Computed values

Sb4Te3S3 (Pmc21)
functional: r2SCAN+rVV10
hydrogenic acceptor binding energy: 2.6 meV
effective Bohr radius of a hydrogenic acceptor: 32.0 Å
hydrogenic donor binding energy: 0.6 meV
donor Bohr radius: 149.8 Å
static dielectric constant for point-charge screening: 83.0

orthorhombic BiYCaSe$_{4}$ (Pnma, no. 62)
functional: r2SCAN+rVV10
hydrogenic acceptor binding energy: 37.3 meV
effective Bohr radius of a hydrogenic acceptor: 8.3 Å
hydrogenic donor binding energy: 18.2 meV
donor Bohr radius: 16.4 Å
static dielectric constant for point-charge screening: 23.7

RbLaS4 (#125)
functional: r2SCAN+rVV10
hydrogenic acceptor binding energy: 249.9 meV
effective Bohr radius of a hydrogenic acceptor: 3.4 Å
hydrogenic donor binding energy: 203.9 meV
donor Bohr radius: 4.2 Å
static dielectric constant for point-charge screening: 8.6

SrNb2O4 (Pbcm)
functional: r²SCAN
hydrogenic acceptor binding energy: 70.3 meV
effective Bohr radius of a hydrogenic acceptor: 8.6 Å
static dielectric constant for point-charge screening: 12.2

triclinic Cu$_{3}$Ag$_{3}$P$_{2}$S$_{8}$ (P1, no. 1)
functional: r²SCAN
hydrogenic acceptor binding energy: 142.7 meV
effective Bohr radius of a hydrogenic acceptor: 5.3 Å
hydrogenic donor binding energy: 38.7 meV
donor Bohr radius: 19.5 Å
static dielectric constant for point-charge screening: 9.5

hexagonal Ho$_{2}$O$_{3}$
functional: r²SCAN
hydrogenic acceptor binding energy: 75.18 meV
effective Bohr radius of a hydrogenic acceptor: 5.3 Å
hydrogenic donor binding energy: 50.07 meV
donor Bohr radius: 7.7 Å
static dielectric constant for point-charge screening: 18.4